| Crystal | Symmetry | Case | Method | γ_surf [J m⁻²] |
|---|---|---|---|---|
| (010)-oriented SrCaAuAl surface | Amm2, orthorhombic | t_film = 8.7 Å | MACE-MPA-0 (machine-learned potential) | 0.54 |